We ran r2SCAN+U on MgMnFeTaO6 [No. 146] and found that its crystallographic density D_x is 6.29 g/cm3 and its energy relative to the most stable decomposition products is 30 meV per atom. We ran r²SCAN on wurtsalt ZnZrN2 [No. 156] and found that its crystallographic density D_x is 6.24 g/cm3, its energy relative to the most stable decomposition products is -57 meV per atom and its E_coh is 5.31 eV per atom. When Cu5In [No. 189] is calculated with r²SCAN, the crystallographic density D_x is 9.21 g/cm3, the energy relative to the most stable decomposition products is 35 meV per atom, the E_coh is 3.63 eV per atom and the density of states at the Fermi level is 0.28 per eV per atom. We ran r²SCAN on Ni2TiIn [Fm-3m] and found that its crystallographic density D_x is 8.33 g/cm3, its energy relative to the most stable decomposition products is 22 meV per atom, its E_coh is 4.47 eV per atom and its density of states at the Fermi level is 0.87 per eV per atom. When Ca2ZnN2 [No. 139] is calculated with r²SCAN, the crystallographic density D_x is 3.61 g/cm3, the energy relative to the most stable decomposition products is -120 meV per atom and the E_coh is 3.91 eV per atom. Measurements on Ca3Al2O6 (Pa-3) find a density of 3.03 g/cm³. When C3A [No. 148] is calculated with r²SCAN, the crystallographic density D_x is 2.99 g/cm3, the energy relative to the most stable decomposition products is 48 meV per atom and the E_coh is 6.01 eV per atom. We ran r2SCAN+rVV10 on GaSn2Bi [No. 122] and found that its crystallographic density D_x is 6.42 g/cm3, its energy relative to the most stable decomposition products is 50 meV per atom, its E_coh is 3.05 eV per atom and its density of states at the Fermi level is 0.09 per eV per atom. We ran r²SCAN on Y3Co [No. 62] and found that its crystallographic density D_x is 5.12 g/cm3, its energy relative to the most stable decomposition products is 28 meV per atom, its E_coh is 4.30 eV per atom and its density of states at the Fermi level is 0.98 per eV per atom. We ran r2SCAN+rVV10 on CeZr2GeO8 [No. 121] and found that its crystallographic density D_x is 6.20 g/cm3, its energy relative to the most stable decomposition products is 41 meV per atom and its E_coh is 6.89 eV per atom. When ordered Mg0.6Hg0.4Se [No. 119] is calculated with r²SCAN, the crystallographic density D_x is 5.24 g/cm3, the energy relative to the most stable decomposition products is 13 meV per atom and the E_coh is 2.84 eV per atom. We ran r²SCAN on CaBe2P2 [No. 164] and found that its crystallographic density D_x is 2.49 g/cm3, its energy relative to the most stable decomposition products is -120 meV per atom and its E_coh is 4.15 eV per atom. When CdAlSbTe [No. 25] is calculated with r²SCAN, the crystallographic density D_x is 5.01 g/cm3, the energy relative to the most stable decomposition products is 67 meV per atom and the E_coh is 2.72 eV per atom.